Computed values

PBEsol ΔSCF on r²SCAN+rVV10 geometries run on bare Ru(0001) surface, surface Ru atom (bonded to 9 Ru, and to In of the adsorbate; level with the adsorbate-free surface's top heavy atom; one of 3 alike) beside the adsorbed product of the step InMe3 → InMe2* + Me*, surface coverage 0.99 nm⁻² (remark: its lab check passed, but had no case like this; the product may have lower forms) finished: Ru 3d5/2 core-level binding energy relative to EF (calibrated against one experimental peak) = 279.68 eV, XPS chemical shift of Ru 3d5/2 from the substrate component = -0.31 eV